First-principles data

| Crystal | Space group | System | Method | Remark | Surface energy [J/m2] |
|---|---|---|---|---|---|
| Sc2GeO2 | I4/mmm | (101) surface | r²SCAN | - | 0.5 |
| HfZr4C4 | P-1 | (100) surface | r²SCAN | - | 1.9 |
| La2Pd3Cd | Pmc2_1 | (011) surface plane | r²SCAN | - | 1.1 |
| Cu2InGaTe2Se2 | C2 | (11-1) surface plane | r2SCAN+rVV10 | - | 0.5 |
| Al5Ge | Cmmm | (110) surface | r²SCAN | - | 0.8 |
| BaRh3Si2 | Imma | (110) surface | r²SCAN | perhaps lowered by a distortion | 1.4 |
| PtS (platinum(II) sulfide) | P4_2/m | (120) surface plane | r2SCAN+rVV10 | - | 1.3 |
| Er3Pd2CuIn3 | P-62m | (10-11) surface plane | r²SCAN | - | 1.3 |
| Cs2PbTe3 | C2/m | (11-3) surface plane | r2SCAN+rVV10 | perhaps lowered by a distortion | 0.2 |
| Ag2CdSiSeS3 | Cm | (001) surface plane | r²SCAN | - | 0.3 |
| Hf5O2 | C2/c | (310) surface plane | r2SCAN+rVV10 | - | 2.4 |
| AgZn2GaS4 | I-42m | (110) surface plane | r2SCAN+rVV10 | - | 0.6 |